Simulation summary

Mn2FeGe [P4/mmm] | r2SCAN, by a search for non-collinear orders | M_tot (noncollinear) 4.77 μB per formula unit
Mn3Pd [P-4m2] | LDA, by a search for non-collinear orders | M_tot (noncollinear) 0.00 μB per formula unit
Cu3FeGaRh3O9 [P3m1] | r2SCAN+U+rVV10, by a search for non-collinear orders | M_tot (noncollinear) 0.00 μB per formula unit